Computed values

| Crystal | Symmetry | System | measured | Method | Remark | Result |
|---|---|---|---|---|---|---|
| CuRu4Zr5 | P4/mmm | (1 1 0) facet, 9.1 Å slab | - | r2SCAN+SOC | - | density of states within about 0.2 eV of the Fermi energy 0.756 states/eV per atom |
| PtTa4 | I4/m | (1 0 0) facet, 3.5 Å slab | - | DFT-r2SCAN | - | specific surface energy 2.48 J m-2 |
| Al2Ti | I41/amd | - | - | r2SCAN+rVV10 | doubtful: it includes the strain energy of another functional's geometry | formation energy per atom -0.48 eV atom⁻¹ |
| Sr2CuGe2O7 | P-421m | - | - | DFT-HSE06 | - | net spin moment 0.08 μB per atom |
| BeO | F-43m | - | BeO (P63mc): band gap 10.6 eV | rMGGAC | - | calculated E_gap 8.00 eV |
| Cd2O4Sn | C2/m | Cd_{Sn}×, periodic cell with 28 atoms | - | BLYP | doubtful: a missing or small moment may come from starting with too little spin, or none | net μ_spin per cell 0.000 μB; largest on-site spin moment 0.000 μB |
| Hf2Zr2NbN5 | I4mm | (110) surface, 4.5 Å film | - | HSE03 | - | calculated E_gap 0.00 eV |
| CuRhScSi2 | I-4m2 | Cu_{Rh}×, 25-atom cell, μi = μi(pure element) | - | DFT-r2SCAN | - | ΔEf 1.12 eV |
| antiferroelectric CNNa | - | (0 0 1) facet, 4.9 Å slab | - | DFT-HSE06 | - | ionisation energy 8.16 eV |
| Ga2S3 | I41md | - | Ga2S3 (Cc): formation enthalpy -1.065 eV/atom (298 K) | SevenNet-0 (machine-learned potential) | - | formation energy per atom -0.66 eV atom⁻¹ |
| AlLa3O | Pm-3m | - | - | DFT-r2SCAN | - | density of states within about 0.4 eV of the Fermi energy 0.649 states/eV per atom |
| Fe2K6O5 | Cm | - | - | DFT-HSE06 | - | a 6.871 Å; b lattice parameter 11.47 Å; c-axis lattice parameter 6.690 Å |
| TaMo2CrN2 | P4mm | Pb substituting for Ta, 1 in 4 | - | DFT-HSE06 | doubtful: the k-mesh, or the interpolation on it, may be too coarse | net μ_spin per cell 7.441 μB |
| BaCs2Sn2Te4 | C2/m | Sn_{Te}× (7-fold site), periodic cell with 27 atoms | - | DFT-r2SCAN | - | net μ_spin per cell 2 μB; largest on-site spin moment 0.650 μB |
| AsNiO4 | I41md | - | - | DFT (LDA) | - | net spin moment 0.15 μB per atom |
| BaCa3Cd8Sr4 | R3m | - | - | PET-OMat-S (machine-learned potential) | doubtful: the cell and its end members may not have kept one structure | ΔE_mix vs. R3m BaSrCd2 and R3m CaSrCd2 -4.191 meV per atom |